Computed values

compound; symmetry; case; theory; remark; result
CaO2; Immm; external pressure of 10 GPa; DFT-r2SCAN; -; min. optical phonon freq. at Γ (imag. as negative) 269.0 1/cm
TiPtCu4; F-43m; +3% shear strain between [110] and [001]; DFT-r2SCAN; without LO-TO splitting; maximum zone-center phonon frequency (no LO-TO splitting) 387 1/cm
Ge3Sb4; Fd-3m; -; PET-OMat-S (machine-learned potential); without LO-TO splitting; maximum zone-center phonon frequency (no LO-TO splitting) 173 1/cm
Zn2CuLi; Immm; -; DFT-r2SCAN; -; intrinsic resistivity at 300 K 5 μΩ cm